gaseous MoCl(NCMe)2⁻ (singlet, anion of: bis(acetonitrile)chloromolybdenum) was studied in ωB97X-D3(BJ), where its Hirshfeld charge on Mo equals 0.43 e, its Hirshfeld charge on Cl equals -0.38 e and its Hirshfeld charge on each acetonitrile ligand equals -0.52 e.